monoclinic PtGeTe4 [C2/m, #12] by r²SCAN+rVV10 -> reflectivity (450 nm) 63 %, reflectivity (550 nm) 65 %, reflectivity (633 nm) 66 %, reflectivity (650 nm) 65 %
monoclinic LaTi6O12 [Cm, #8] by r²SCAN+U -> density 4.64 g cm⁻³
tetragonal LaMg2Ag3 [P4/mmm, #123] by DFT-r2SCAN -> absorptive part of the interband relative permittivity at 3 eV 6.5, absorptive part of the interband relative permittivity at 5 eV 3.7
orthorhombic Zr5Ga [Cmmm, #65] by DFT-r2SCAN -> volume 21.5 Å^3/atom
trigonal SrLaNpO6 [P-31c, #163] by DFT-r2SCAN -> ΔE to next CB 0.00 eV, mh* 3.4 m0, hole density-of-states effective mass 6.8 m0, VB effective density of states at 300 K 4.5e+20 per cm³, ΔE(VB1–VB2) 0.16 eV
PrIr2B2 [Fddd] by DFT-r2SCAN -> bulk modulus 202 GPa
orthorhombic K2AlF5·H2O [Cmcm, #63] by DFT-r2SCAN -> effective mass of electrons 0.56 m0
monoclinic CsK2HgF6 [P21/c, #14] by DFT-r2SCAN -> largest sphere-integrated spin magnetic moment 0.34 μ_B, altermagnetic stabilisation energy, min E_other − min EAM -1.3 meV per magnetic atom